Experiment gives FeSbO4 (rutile, P42/mnm) a density of 6 g/cm³ (powder). With HSE, we obtain for ferric antimonate in I4₁md a calculated least direct gap of 3.13 eV, a density of 6.08 g/cm³ and an energy above competing phases of -72 meV/atom.